Simulation summary

Crystal  System  Theory  Remark  Result
an O vacancy in a stack of monoclinic HfO2(010) between Mo(110) electrodes  6.7 Å from the electrode's outer plane at interface 1, in the monoclinic HfO2, at a site bonded to 4 Hf, 9.4×10¹³ per cm²  HSE  one site in one model  defect charge state q at the Fermi level of the electrode 0.00 e; ΔN_Bader of the electrode due to the defect (positive for electrons gained) 0.00; closest Hf-Hf approach across the vacancy 3.38 angstrom
N on O's site in a stack of monoclinic HfO2(010) between TiN(001) electrodes with 7.5 more O per nm²  4.5 Å from the electrode's outer plane at interface 1, in the monoclinic HfO2, at a site bonded to 3 Hf, 9.4×10¹³ per cm²  r²SCAN  one site in one model  defect charge state q at the Fermi level of the electrode -1 e; ΔN_Bader of the electrode due to the defect (positive for electrons gained) -0.35; nitrogen Bader charge -1.70 e; distance from the N atom to its nearest bonded neighbour, Hf 2.030 angstrom